{"compound": "Nb6VW2", "space_group": "C2/m", "method": "r2SCAN", "niobium 4d density of states at the Fermi energy per eV per niobium atom": 0.96, "vanadium 3d density of states at the Fermi energy per eV per vanadium atom": 1.32, "tungsten 5d density of states at the Fermi energy per eV per tungsten atom": 0.69}
{"compound": "Zr2TaRu", "space_group": "Imm2", "method": "r2SCAN", "zirconium 4d density of states at the Fermi energy per eV per zirconium atom": 0.72, "tantalum 5d density of states at the Fermi energy per eV per tantalum atom": 1.01, "ruthenium 4d density of states at the Fermi energy per eV per ruthenium atom": 0.30}
{"compound": "FeRhPtCu", "space_group": "F-43m", "method": "r2SCAN", "iron 3d density of states at the Fermi energy per eV per iron atom": 0.19, "rhodium 4d density of states at the Fermi energy per eV per rhodium atom": 0.34, "platinum 5d density of states at the Fermi energy per eV per platinum atom": 0.15, "copper 3d density of states at the Fermi energy per eV per copper atom": 0.16}
{"compound": "BaAlSn", "space_group": "Pnma", "method": "r2SCAN", "barium 5d density of states at the Fermi energy per eV per barium atom": 0.26, "aluminum 3p density of states at the Fermi energy per eV per aluminum atom": 0.18, "tin 5s density of states at the Fermi energy per eV per tin atom": 0.025, "tin 5p density of states at the Fermi energy per eV per tin atom": 0.17}